DFT results

LaBiAl2O6 in R3, +2% biaxial strain in the (0001) plane by HSE06+BSE → refractive index n at 589 nm with electron-hole interaction 2.385
orthorhombic Pd6ZrHf2Mg3 in Immm, No. 71 by PET-OMAD-S (machine-learned potential) → bulk modulus K 130 GPa